Calculated properties

Task: estimate the ωB97M-V//ωB97X-D3(BJ) result for gaseous CO2 (name: carbon dioxide).
Answer: O 2p share of the orbital emptied by vertical ionization 99 % and root-mean-square radius of the orbital emptied by vertical ionization 1.4 Å

Q: What does HSE06 give for the N_O defect in a-In-Ga-Zn-O with a cation ratio of In:Ga:Zn = 1:2:1 (Ga–O bond distances of 1.88, 1.93 and 1.98 Å at this oxygen site before the defect is introduced) (remark: a learned potential made the glass; not checked against measurements, and a related check on crystals missed; a single hole may be bound too weakly; one site in one model; includes a lasting rearrangement of the glass)?
A: The transition level below conduction band (0/-1) is 1.23 eV and the transition level above valence band (0/-1) is 1.44 eV.

Task: estimate the ωB97M-V/SMD//B3LYP-D4 with no outer waters and a literature proton hydration energy result for the aqueous equilibrium [SnCl(OH)5]²⁻ + Cl⁻ + H⁺ ⇌ [SnCl2(OH)4]²⁻ + H2O (remark: not checked against measurements, and ωB97M-V/SMD's mean absolute error on binding constants is 8.1 log units).
Answer: log10 of the equilibrium constant at 25 °C 12.0 and standard Gibbs energy of reaction at 25 °C -68.4 kJ/mol

Q: What does r²SCAN give for an O atom (bonded to 2 Ga and 1 Zn; 3.08 Å from the defect) at interstitial H (charge -1; as H on metal; nearest metals Zn at 1.7 Å, Zn at 2.0 Å, Zn at 2.2 Å, Zn at 3.0 Å and Ga at 3.2 Å) in amorphous GaZnO_x (Ga/Zn = 1/5) (remark: such values missed their lab check; a learned potential made the glass; usually not the lowest form at this charge)?
A: The quadrupole coupling C_Q of ¹⁷O is 5.37 MHz and the field-gradient asymmetry η is 0.64.